Computed values

| compound | symmetry | case | functional | remark | result | experimental value |
|---|---|---|---|---|---|---|
| Au2CuSn | R3m | - | vdW-DF-cx | - | density of states within about 0.2 eV of the Fermi level 0.350 states/eV per atom; mean Fermi velocity 9.585 10⁵ m/s | - |
| SrAg$_{4}$Sb$_{2}$ | R$\bar{3}$m | - | HSE | - | density of states within about 0.2 eV of the Fermi level 0.096 states/eV per atom | - |
| Mn$_{3}$Ge | Fm$\bar{3}$m | - | HSE | - | density of states within about 0.2 eV of the Fermi level 0.542 states/eV per atom; spin polarisation near the Fermi level -67.69 %; largest spin moment on one atom 4.277 μB | Mn3Ge (D0_19, P63/mmc): ordered moment = 2.4 μB (for Mn, 77 K, composition Mn3.4Ge) |
| CaCuO2 | P4/mmm | +1.6% biaxial strain in the (110) plane, other dimensions held | GGA-PBEsol | - | density of states within about 0.2 eV of the Fermi level 0.178 states/eV per atom; mean Fermi velocity 6.654 10⁵ m/s; Drude plasma energy (mean over directions) 4.281 eV; resistivity times mean free path, ρλ (mean over directions) 18.68 10⁻¹⁶ Ω m²; energy relative to the unstrained cell 5.468 meV/atom; mean in-plane stress, positive in tension 4.614 GPa | - |
| Ti$_{3}$ZnGa$_{3}$Ge$_{2}$ | P$\bar{6}$2m | on the lattice of Sc3ZnGa3Ge2 | r²SCAN | - | density of states within about 0.2 eV of the Fermi level 0.735 states/eV per atom | - |
| ScYAuAg | F$\bar{4}$3m | - | r²SCAN | - | density of states within about 0.2 eV of the Fermi level 0.630 states/eV per atom; mean Fermi velocity 4.703 10⁵ m/s; shear modulus (Hill average) 23.35 GPa; Young's modulus (Hill average) 64.63 GPa; elastic constant C11 123.7 GPa; elastic constant C12 77.00 GPa | - |
| Ti2InC | R3m | - | r²SCAN | - | density of states within about 0.2 eV of the Fermi level 0.295 states/eV per atom; mean Fermi velocity 4.629 10⁵ m/s | - |
| MgAgCuIn | F$\bar{4}$3m | - | GGA-PBEsol | - | density of states within about 0.2 eV of the Fermi level 0.206 states/eV per atom; mean Fermi velocity 13.63 10⁵ m/s; shear modulus (Hill average) 27.03 GPa; Young's modulus (Hill average) 73.54 GPa; elastic constant C11 98.08 GPa; elastic constant C12 82.54 GPa | - |
| Ta$_{5}$ZrCN$_{2}$ | P3m1 | - | r²SCAN | - | density of states within about 0.2 eV of the Fermi level 0.368 states/eV per atom | - |
| Rb2In2PbSn | P4mm | - | r2SCAN+rVV10 | doubtful | density of states within about 0.2 eV of the Fermi level 0.184 states/eV per atom | - |
| Ta3Ni | Pm-3n | on the lattice of Ta3Pd | LDA | - | density of states within about 0.2 eV of the Fermi level 1.011 states/eV per atom; largest spin moment on one atom 0.000 μB | - |
| Sc$_{3}$Sb$_{2}$Se | Immm | -3.6% uniaxial strain along [100] | vdW-DF-cx | - | density of states within about 0.2 eV of the Fermi level 0.387 states/eV per atom | - |
| IrZn$_{6}$ | Fm$\bar{3}$m | - | rSCAN | - | density of states within about 0.2 eV of the Fermi level 0.293 states/eV per atom | - |
| TiNiAl | P63/mmc | - | r2SCAN+rVV10 | - | density of states within about 0.2 eV of the Fermi level 0.746 states/eV per atom | - |
| Mn2Ga2Ge | P-3m1 | - | LDA | - | density of states within about 0.2 eV of the Fermi level 0.707 states/eV per atom; spin polarisation near the Fermi level 24.04 %; largest spin moment on one atom 1.930 μB | - |
| Zr$_{3}$In$_{2}$Al | P4/mmm | - | GGA-PBEsol | - | density of states within about 0.2 eV of the Fermi level 0.764 states/eV per atom; shear modulus (Hill average) 52.61 GPa; Young's modulus (Hill average) 135.4 GPa; elastic constant C11 162.9 GPa; elastic constant C12 71.68 GPa; elastic constant C13 81.98 GPa | - |
| BaSrPdGa | R3m | at 2 GPa | LDA | - | density of states within about 0.2 eV of the Fermi level 0.988 states/eV per atom; mean Fermi velocity 3.209 10⁵ m/s | - |
| Ti$_{3}$N | P6$_{3}$22 | - | r2SCAN+SOC | - | density of states within about 0.2 eV of the Fermi level 0.475 states/eV per atom | - |
| Ti$_{6}$PdSn$_{2}$ | P$\bar{6}$2m | - | r²SCAN | - | density of states within about 0.2 eV of the Fermi level 0.884 states/eV per atom | - |
| Mg$_{3}$GaN | Pm$\bar{3}$m | - | LDA | - | density of states within about 0.2 eV of the Fermi level 0.311 states/eV per atom | - |
| SnPbGe$_{2}$Te$_{6}$ | P312 | +1% biaxial strain in the (0001) plane, other dimensions held | LDA | - | density of states within about 0.2 eV of the Fermi level 0.394 states/eV per atom; energy relative to the unstrained cell 1.669 meV/atom; mean in-plane stress, positive in tension 0.814 GPa | - |
| Co$_{2}$Sn$_{3}$Pb | Fmm2 | - | HSE | - | density of states within about 0.2 eV of the Fermi level 0.336 states/eV per atom | - |
| MgV$_{3}$N | Pm$\bar{3}$m | - | r²SCAN | - | density of states within about 0.2 eV of the Fermi level 1.392 states/eV per atom; Drude plasma energy (mean over directions) 3.482 eV; resistivity times mean free path, ρλ (mean over directions) 7.877 10⁻¹⁶ Ω m² | - |
| TiAu2 | I4/mmm | - | r²SCAN | - | density of states within about 0.2 eV of the Fermi level 0.454 states/eV per atom; mean Fermi velocity 3.345 10⁵ m/s; spin polarisation near the Fermi level 44.19 %; largest spin moment on one atom 0.484 μB | - |